First-principles data

compound  method  remark  result
MoO(OH)(a) → MoO(a) + OH(a) on the molybdenum (111) surface  harmonic transition-state theory on r2SCAN+rVV10//rev-vdW-DF2  the same calculation in rev-vdW-DF2 missed its lab check on barriers; no saddle was found on the path  log10 of the forward rate constant in s⁻¹ (200 °C) 6.4; log10 of the forward rate constant in s⁻¹ (300 °C) 7.9; log10 of the forward rate constant in s⁻¹ (400 °C) 9.0; log10 of the backward rate constant in s⁻¹ (300 °C, per site at unit coverages) 11.0
CH₃F* → CH₃* + F* on the Al-terminated RuAl(100) surface  harmonic transition-state theory on optB88-vdW//rev-vdW-DF2  the same calculation in rev-vdW-DF2 missed its lab check on barriers; a structure isn't fully relaxed  log10 of the forward rate constant in s⁻¹ (200 °C) 11.0; log10 of the forward rate constant in s⁻¹ (300 °C) 11.4; log10 of the forward rate constant in s⁻¹ (400 °C) 11.6; log10 of the backward rate constant in s⁻¹ (300 °C, per site at unit coverages) -14.3; log10 of the reaction probability per collision from the gas (300 °C) -0.8
CCHCHO(ads) → CCHCO(ads) + H(ads) on the Cu(111) surface  harmonic transition-state theory on optB88-vdW//rev-vdW-DF2  the same calculation in rev-vdW-DF2 missed its lab check on barriers  log10 of the forward rate constant in s⁻¹ (200 °C) 1.7; log10 of the forward rate constant in s⁻¹ (300 °C) 3.7; log10 of the forward rate constant in s⁻¹ (400 °C) 5.1; log10 of the backward rate constant in s⁻¹ (300 °C, per site at unit coverages) 9.2
surface step CCHCH₂CC* + O* → CCHCHCC* + OH* on the (0001) face of ruthenium  harmonic transition-state theory on rev-vdW-DF2  this method missed its lab check on barriers  log10 of the forward rate constant in s⁻¹ (200 °C, per site at unit coverages) -2.5; log10 of the forward rate constant in s⁻¹ (300 °C, per site at unit coverages) 0.2; log10 of the forward rate constant in s⁻¹ (400 °C, per site at unit coverages) 2.1; log10 of the backward rate constant in s⁻¹ (300 °C, per site at unit coverages) 4.3